Computed values

With SevenNet-l3i5 (machine-learned potential), we obtain for orthorhombic Ag3NpO4 [Fmmm, #69] an E_f of -1.24 eV per atom. Calculations on orthorhombic Cu2ZnGeTe3Se [Amm2, #38] (Cm order with 42% unlike pairs) with BEEF-vdW (remark: doubtful: it includes the strain energy of another functional's geometry) yield an E_f of -0.20 eV per atom.